1. In2PSb (R3m), (11-20) surface, 8.9 Å film: revPBE+D3(BJ) calculated minimum direct band gap 0.914 eV
2. In4Ga2Se5S (Cm), sheet, 2 layers: PBE+D3(BJ) calculated minimum direct band gap 1.204 eV
3. BaH4Sr (P4/mmm), (1 0 1) surface, 7.1 Å film: PBE calculated minimum direct band gap 2.142 eV
4. BaH6Pb (R-3m), (11-20) surface, 10.9 Å film: PBEsol (remark: doubtful: the gap is so narrow that the bands may be crossed or inverted) calculated minimum direct band gap 0.357 eV
5. BaCClNS (P21/m): PBE0@PBE calculated minimum direct band gap 6.019 eV
6. WMoSSe3 (Pmn21), sheet, 4 layers: HSE06@PBE calculated minimum direct band gap 1.216 eV
7. chalcopyrite copper gallium diselenide, (1 1 0) surface, 4.0 Å film: HSE06+D3(BJ) calculated minimum direct band gap 2.783 eV [measured: bulk CuGaSe2 (I-42d): band gap = 1.63 eV]
8. GeSc2Te4 (I-4m2): PBEsol calculated minimum direct band gap 0.181 eV
9. SSeZn2 (R3m), (11-20) surface, 5.8 Å film: PBEsol calculated minimum direct band gap 2.190 eV
10. S2TlY (R-3m), (11-20) surface, 7.9 Å film: HSE06@PBE calculated minimum direct band gap 2.904 eV
11. rock-salt SnTe (Fm-3m), (001) surface, 9.6 Å film: HSEsol calculated minimum direct band gap 0.613 eV [measured: bulk SnTe (NaCl type, Fm-3m): band gap = 0.3 eV]
12. cesium hexafluoroantimonate (CsSbF6) (R-3): HSE06@PBE calculated minimum direct band gap 7.929 eV
13. GaN3Sr3 (P63/m), (0001) surface, 13.4 Å film: HSE06@PBE calculated minimum direct band gap 1.695 eV
14. Ge3SSeTe (P3m1), (11-20) surface, 9.9 Å film: PBE calculated minimum direct band gap 0.761 eV
15. Cd2Pb3Se5 (C2/m), (0 1 0) surface, 12.0 Å film: HSEsol calculated minimum direct band gap 1.726 eV
16. As3Ga2In (Imm2), (1 0 0) surface, 10.2 Å film: PBEsol calculated minimum direct band gap 0.897 eV